Calculations on AgAu14Al (space group P4/mmm) with r2SCAN yield a bulk modulus of 151 GPa.
Calculations on BaZnCo2F8 (space group P-1, #2) with r2SCAN+U yield a rigidity modulus of 23.6 GPa, a modulus of elasticity in tension of 61.6 GPa, a Poisson's ratio of 0.31, a crystallographic density Dx of 4.58 g/cm³, a bulk modulus of elasticity of 47.1 GPa and a universal anisotropic index of 1.5.
Calculations on C6H14O5 (space group P21, #4) with r2SCAN + SOC yield a spin splitting of the valence band of 1 meV and a conduction-electron spin splitting of 0.00 meV.
With r2SCAN, we obtain for ZrZn2Ga3 (space group Cmmm) a formation energy of -0.3 eV/atom.
With r2SCAN+rVV10 shifted to the HSE06 gap, we obtain for CrTeBr (space group P3m1, #156) a n⊥c (λ = 589 nm) of 3.48 and an index of refraction along c at a wavelength of 589 nm of 2.99.
Calculations on HfZrPd4Ga2 (space group P-6m2, #187) with r2SCAN yield an ε2 at 3 eV excluding the intraband (Drude) term of 18 and an ε2 at 5 eV excluding the intraband (Drude) term of 9.8.
With r2SCAN, we obtain for ScPdZn3 (space group Pm-3m, #221) an ε2 at 3 eV excluding the intraband (Drude) term of 9.0 and an ε2 at 5 eV excluding the intraband (Drude) term of 7.8.
With r2SCAN, we obtain for Sc4MnPt5 (space group P4/mmm, #123) a width of the hyperbolic region of 0.00 eV and an average imaginary part of the interband relative permittivity (800–2500 nm) of 22.
With r2SCAN, we obtain for In11S16 (space group P-4m2, #115) a rigidity modulus of 18.5 GPa, a modulus of elasticity in tension of 49.8 GPa, a Poisson's ratio of 0.34, a crystallographic density Dx of 4.54 g/cm³, a bulk modulus of elasticity of 53.3 GPa and a universal anisotropic index of 1.4.
Calculations on 1T-PdS2 (space group P-3m1, #164) with r2SCAN+rVV10 yield a colour parameter L* of 81, a CIELAB red-green coordinate a* of 0.00, a color parameter b* of -4 and a CIELAB chroma of 4.
With r2SCAN, we obtain for Zr5RhCu4 (space group P4/mmm) a mean Zr Bader volume of 15.3 Å^3, a mean Rh Bader volume of 22.1 Å^3 and a mean Cu Bader volume of 18.9 Å^3.
With r2SCAN, we obtain for La2IrSn (space group Cmcm, #63) a colour parameter L* of 71, a CIELAB red-green coordinate a* of 2, a color parameter b* of -1 and a CIELAB chroma of 2.
With r2SCAN+rVV10 shifted to the HSE06 gap, we obtain for CsRbNpS3 (space group C2/c, #15) a computed blueshift of the absorption onset from the bandgap of 0.17 eV, a direct-transition absorption onset at α = 10 × 10⁴ cm⁻¹ of 2.43 eV, an optical absorption coefficient for vertical transitions at a wavelength of 589 nm of 0.00 per μm and an ideal solar cell efficiency for a 0.5 μm thick absorber with direct absorption only of 14.5 %.
With r2SCAN shifted to the HSE06 gap, we obtain for NbMnCoAl (space group F-43m, #216) a refractive index in the long-wavelength limit of 5.18, a high-frequency dielectric constant ε∞ of 26.8, an index of refraction at 589 nm of 6.33, a direct-transition absorption onset at α = 1 × 10⁴ cm⁻¹ of 1.21 eV, a computed blueshift of the absorption onset from the bandgap of 0.03 eV and a direct-transition absorption onset at α = 10 × 10⁴ cm⁻¹ of 1.46 eV.
With r2SCAN, we obtain for BaLa2Ru (space group R-3m) a mean net atomic charge of Ba from Bader analysis of 0.18 e, a mean net atomic charge of La from Bader analysis of 0.85 e and a mean net atomic charge of Ru from Bader analysis of -1.87 e.
With r2SCAN, we obtain for Y2Pt3Al4Ge (space group P-4m2) a maximum ρλ over the transport axes of 37.2 ×10⁻¹⁶ Ω m².
With r2SCAN+rVV10, we obtain for Ta2CSb2 (space group R-3m, #166) a mean Ta Bader volume of 13.6 Å^3, a mean C Bader volume of 11.4 Å^3 and a mean Sb Bader volume of 29.7 Å^3.
Calculations on Sc4Mg5 (space group I4/mmm) with r2SCAN yield a C11 of 107 GPa, a C12 of -2.3 GPa, a C13 of 37.0 GPa, a C33 of 73.4 GPa, a C44 of 49.5 GPa and a C66 of 4.9 GPa.
With r2SCAN, we obtain for HfZr2NiPt2Al3 (space group Amm2, #38) (remark: metallic, and in good metals electrons carry most of the heat) a K/μ of 2.04, a P-wave velocity VP of 5.29 km s⁻¹, a shear-wave speed cs of 2.88 km s⁻¹, a mean sound speed of 3.21 km s⁻¹, a TD of 372 K and a κ_min of 0.93 W m-1 K-1.
With r2SCAN, we obtain for TiRhPdZn (space group I-4m2, #119) a colour parameter L* of 77, a CIELAB red-green coordinate a* of 1, a color parameter b* of 0.00 and a CIELAB chroma of 1.
Calculations on Hf2MoIr (space group Fm-3m, #225) with r2SCAN yield a DOS at EF with SOC of 0.95 per eV per atom.
With r2SCAN, we obtain for Ti4Nb4Mo3 (space group C2/m, #12) a C11 of 216 GPa, a C12 of 157 GPa, a C13 of 136 GPa, a C22 of 221 GPa, a C23 of 137 GPa and a C33 of 206 GPa.
Calculations on BaMgAg4Zn2 (space group R-3m) with r2SCAN yield a minimum magnesium–silver bond distance d_min of 2.63 Å, a minimum silver–zinc bond distance d_min of 2.72 Å and a minimum barium–silver bond distance d_min of 3.43 Å.
With r2SCAN, we obtain for PdAg2Al6 (space group Immm, #71) a position of the reflectivity dip of 530 nm and a R at the reflectance dip of 29 %.
With r2SCAN, we obtain for Nb15W (space group Cmmm, #65) a Nb 4d electron count per atom (filled states) of 4.2, a Nb 4d-band center vs. EF (occupied states) of -1.68 eV, a W 5d electron count per atom (filled states) of 4.9 and a W 5d-band center vs. EF (occupied states) of -1.88 eV.
With r2SCAN+U+rVV10, we obtain for CsMoBr6 (space group C2/c, #15) a K/μ of 1.88, a P-wave velocity VP of 2.38 km s⁻¹, a shear-wave speed cs of 1.33 km s⁻¹, a mean sound speed of 1.48 km s⁻¹, a TD of 139 K and a κ_min of 0.28 W m-1 K-1.
With r2SCAN, we obtain for La3Mg2Ag3In (space group Amm2) a mean net atomic charge of La from Bader analysis of 1.30 e, a mean net atomic charge of Mg from Bader analysis of 1.18 e, a mean net atomic charge of Ag from Bader analysis of -1.83 e and a mean net atomic charge of In from Bader analysis of -0.79 e.
With r2SCAN+rVV10, we obtain for Cs2ZnZrS4 (space group Fddd) a mean Cs Bader volume of 39.8 Å^3, a mean Zn Bader volume of 13.5 Å^3, a mean Zr Bader volume of 14.5 Å^3 and a mean S Bader volume of 36.9 Å^3.
Calculations on VFeNiSi (space group F-43m, #216) with r2SCAN yield a bare intraband plasma frequency ħω_p of 3.44 eV, a lowest principal unscreened plasma frequency of 3.35 eV, a lowest plasmon energy of 20.81 eV, a solar absorptance αs (opaque) of 47 %, a light transmittance τv of a 10 nm layer of 20 % and an average imaginary part of the interband relative permittivity (800–2500 nm) of 29.
Calculations on Eu(ClO4)3 (space group P63/m, #176) with r2SCAN yield a magnetic moment of 0.4 Bohr magnetons per atom.
With r2SCAN shifted to the HSE06 gap, we obtain for CaRhF6 (space group P312, #149) a refractive index in the long-wavelength limit of 1.63, a high-frequency dielectric constant ε∞ of 2.67, an index of refraction at 589 nm of 1.70, an optical birefringence (λ → ∞) of 0.020, a refractive-index anisotropy at 589 nm of 0.017 and a direct-transition absorption onset at α = 1 × 10⁴ cm⁻¹ of 2.37 eV.
Calculations on C12H13N2O8V (space group P-1) with r2SCAN + SOC yield a spin splitting of the valence band of 0.00 meV, a k-linear spin-splitting coefficient of the valence band of 0.00 eV Å, a conduction-electron spin splitting of 0.00 meV and a spin-splitting parameter α of the conduction band of 0.00 eV Å.